At the PBEsol on HSE06 geometries level, Ca on Al's site next to interstitial Cu in α-Al2O3 in R-3c (charge +2, spin 1, about C1 symmetry, nucleus: Ca with 6 O at 2.05 to 2.33 Å, part of the defect, 3.88 Å from the atom with the most spin) shows a quadrupole coupling eQVzz/h of ⁴³Ca of -4.41 MHz and a net spin on the atom (in its Voronoi cell) of 0.003 electrons.